An O atom (bonded to 3 Al at 1.76 to 1.79 Å; 1.4 Å into the amorphous Al2O3 from the interface) in a stack of a-Al2O3-coated a-In3GaZn2O8 was studied in r2SCAN ΔSCF on HSE06 geometries (remark: atoms' shifts narrowly missed their lab check; one small model of the interface; includes this model's interface dipole), where its core-level O 1s binding-energy shift (relative to the mean line inside the amorphous In3GaZn2O8) equals 1.65 eV.
Within r2SCAN on HSE06 geometries, a Ga vacancy defect paired with a H interstitial defect in wurtzite GaN (space group No. 186) (charge +1, spin 3/2, about Cs symmetry, nucleus: Ga with 4 N at 1.93 to 1.94 Å, 1.94 Å from the atom with the most spin, mean of 2 alike, the higher in isotropic coupling's size of 2 such) (remark: a state with opposed spins is lower; the ground state is unsure; the isotropic part lacks core polarization; in a test radical the isotropic part was over 25% off the all-electron value) is found to have an isotropic ⁶⁹Ga hyperfine coupling a of -37.4 MHz and an axial ⁶⁹Ga hyperfine coupling b (A∥ = a + 2b) of -0.37 MHz.
Al on Ge's site in zinc-blende GeSi (space group F-43m) was studied in DD-RSH-CAM + a hydrogenic model with r2SCAN's band mass (remark: this method missed its lab check), where its transition level above valence band (0/-1) equals 0.03 eV and its transition level below conduction band (0/-1) equals 0.98 eV.
Within HSE06 (relaxed in HSE06), a doubly H-occupied O vacancy in amorphous gallium zinc oxide (Ga/Zn = 1/1) (remark: a learned potential made the glass; not checked against measurements) is found to have a standard deviation over sites of the reaction energy per H of filling the vacancy from H2 gas (charge 0 when empty and 0 when filled, Fermi level at the conduction band minimum) of 0.27 eV and a standard deviation over sites of the reaction energy per H of filling the vacancy from H2 gas (charge +2 when empty and 0 when filled, Fermi level at the conduction band minimum) of 0.31 eV.
Within optB88-vdW//r2SCAN+rVV10, hexanethiol adsorbed on Ru (0001), bare (1.01 nm² supercell) (remark: not checked against measurements) is found to have a molecular adsorption energy (negative if bound) of -1.95 eV.
Within r2SCAN meta-GGA, the (212) twin interface in beta-tin (remark: r2SCAN puts another bulk phase lower; may depend on the cell's size; the boundary is a wide layer) is found to have a radius of the largest interstitial hole, to the nearest nucleus of 2.58 Å.
Within HSE06 on r2SCAN geometries, an O atom (bonded to 2 In and 2 Zn at 2.00 to 2.32 Å) in non-crystalline In-Zn oxide of metal composition In:Zn = 1:1 (pristine structure from quench run 2) (remark: such values missed their lab check; a learned potential made the glass) is found to have a quadrupole coupling C_Q of ¹⁷O of -2.52 MHz.
the gas-phase dissociative electron attachment e⁻ + GaCl2Br → GaCl2⁻ + Br was studied in CCSD(T)//ωB97X-D3(BJ) (remark: not checked against measurements), where its thermochemical threshold energy at 0 K equals 0.48 eV.